According to PBEsol, NbScSr2O6 [Amm2] (remark: doubtful) has a hole effective mass m_h* harmonically averaged over directions of 1.465 m_e. According to PBE, WO3 [Cmcm] (+3.6% uniaxial strain along [001], other dimensions held) (remark: doubtful) has a hole effective mass m_h* harmonically averaged over directions of 1.762 m_e. At the WC level, ordered Cd0.5Zn0.5S [P3m1] (+0.75% uniaxial deformation along [1-100]) shows a hole effective mass m_h* harmonically averaged over directions of 0.374 m_e. At the r2SCAN+D3(BJ)-ATM level, La2YAl3O9 [P-3m1] (+1.6% uniaxial strain along [11-20]) shows a hole effective mass m_h* harmonically averaged over directions of 0.874 m_e, a strain-induced change in total energy of 3.062 meV atom⁻¹ and a uniaxial stress (tension positive) of 5.780 GPa. At the r2SCAN level, AlBN2 [Pmc2_1] (+1% uniaxial deformation along [100]) (remark: doubtful) shows a hole effective mass m_h* harmonically averaged over directions of 0.923 m_e. At the PBEsol level, Li2MnCl4 [Fmmm] (+3% biaxial strain in the (001) plane) (remark: doubtful) shows a hole effective mass m_h* harmonically averaged over directions of 3.173 m_e. According to PBE, BaCa7Zn4S12 [Pm] has a hole effective mass m_h* harmonically averaged over directions of 0.732 m_e. According to r2SCAN, CdSnO3 (cadmium metastannate) [R32] (biaxial ε_∥ = -1.5%, (0001) plane) (remark: doubtful) has a hole effective mass m_h* harmonically averaged over directions of 1.531 m_e. At the PBEsol level, InGaScAlO6 [Cm] (+1.5% biaxial strain in the (001) plane) (remark: doubtful) shows a hole effective mass m_h* harmonically averaged over directions of 3.008 m_e. According to PBE, Pb2ZrTiO6 [Fm-3m] has a hole effective mass m_h* harmonically averaged over directions of 0.475 m_e. According to PBEsol, HfGe2SiO8 [P3] has a hole effective mass m_h* harmonically averaged over directions of 2.574 m_e. At the r2SCAN level, In3GaO6 [R3] (+1% biaxial strain in the (0001) plane) (remark: doubtful) shows a hole effective mass m_h* harmonically averaged over directions of 2.872 m_e.